Computed values

Formula & Symmetry & System & Theory & Mean distance to the nearest neighbour [Å] & Distance between the film's outermost nuclei [Å] & Shortest distance between two atoms [Å] \\
\hline
TiMoC & P3m1 & (11-20) surface, 4.5 Å film & DFT (PBEsol) & 2.025 & 2.960 & 1.993 \\
zircon-type ScPO$_{4}$(110) & I4$_{1}$/amd & thickness t = 4.7 Å & DFT (PBE) & 1.652 & 4.211 & 1.543 \\
galena (PbS) & Fm$\bar{3}$m & (001) facet, thickness t = 15.0 Å & DFT (PBE) & 2.864 & 11.82 & 2.820 \\
Cu2Al3 & P-3m1 & (10-10) surface, 10.8 Å film & DFT (PBE) & 2.478 & 9.649 & 2.454 \\
GaZnPtSr(11$\bar{2}$0) & R3m & thickness t = 6.5 Å & DFT (PBEsol) & 2.632 & 5.156 & 2.472 \\
Al$_{6}$NiCoRu$_{4}$(010) & Cmmm & thickness t = 6.2 Å & DFT (PBEsol) & 2.507 & 4.086 & 2.482 \\
YB$_{12}$(001) & Fm$\bar{3}$m & thickness t = 11.2 Å & DFT (PBEsol) & 1.761 & 9.733 & 1.649 \\
zinc-blende ZnS(110) & F$\bar{4}$3m & thickness t = 7.6 Å & DFT (PBEsol) & 2.265 & 6.005 & 2.249 \\
BiLiO$_{3}$(11$\bar{2}$0) & R$\bar{3}$c & thickness t = 10.9 Å & DFT (PBE) & 1.972 & 10.33 & 1.883 \\
AlCuTa$_{2}$(110) & Pmmm & thickness t = 7.0 Å & DFT (PBE) & 2.771 & 4.970 & 2.750 \\
CdMg$_{2}$O$_{3}$(110) & I4/mmm & thickness t = 6.7 Å & DFT (PBEsol) & 2.121 & 4.776 & 2.063 \\
InN(110) & F$\bar{4}$3m & thickness t = 7.1 Å & DFT (PBE) & 2.124 & 5.448 & 2.081 \\